First-principles data

Calculations on tetragonal sodium hydrogen sulfide in I4/m, no. 87 with r2SCAN (remark: without LO-TO splitting) yield a highest zone-center phonon of 2518 cm-1.
Calculations on trigonal O6PtSrW in P312, no. 149 (cell parameters taken from BaPtWO6) with PBEsol (remark: without LO-TO splitting) yield a highest zone-center phonon of 722 cm-1.